Calculated properties

GW (G0W0 from HSE06) run on gallia in R-3, No. 148, using the Al2O3 cell parameters finished: computed band gap E_g = 7.0 eV [measured: unstrained Ga2O3 (β, C2/m): band gap = 4.8 eV (298 K)]
OFR2 run on CaPd2GeSi in I4mm finished: computed band gap E_g = 0.0 eV
r²SCAN run on InB2NSb2 in Cm, No. 8 finished: computed band gap E_g = 0.0 eV
HSE run on CdPb3S3Se in R3m, No. 160 finished: computed band gap E_g = 1.1 eV
GGA-PBEsol run on stannite Ag2ZnSiS4 finished: computed band gap E_g = 1.1 eV [measured: Ag2ZnSiS4 (Pc): optical gap = 3.28 eV]
r²SCAN run on Rh2CuAl in I4/mmm, No. 139, using the Pt2CuAl cell parameters finished: computed band gap E_g = 0.0 eV
HSE run on HfFeGa5 in P4/mmm, No. 123, -3.6% strain along [100], no Poisson relaxation finished: computed band gap E_g = 0.0 eV
GGA-PBEsol run on LuMgNO in P4/mmm finished: computed band gap E_g = 0.7 eV
GGA-PBEsol run on MgIr3 in Imm2, No. 44, ε_biax = -2.25% in the (001) plane, all other strains zero finished: computed band gap E_g = 0.0 eV
DFT-LDA run on Ga2Al3N3As2 in Imm2, No. 44 finished: computed band gap E_g = 0.0 eV
HSE run on MgCdS2 in P-4m2, No. 115 finished: computed band gap E_g = 3.2 eV
HSE run on PdCu2Al in F-43m, No. 216 finished: computed band gap E_g = 0.0 eV
PBEsol+DMFT run on MgTi5 in P-6m2, No. 187, under 15 GPa pressure finished: computed band gap E_g = 0.0 eV
DFT-LDA run on NbRh2Sn in I4/mmm finished: computed band gap E_g = 0.0 eV
HSEsol run on CsI2 in C2/m, +6.75% shear strain between [010] and [100] finished: computed band gap E_g = 2.5 eV
r²SCAN run on AuMg5 in P-62m, No. 189 finished: computed band gap E_g = 0.0 eV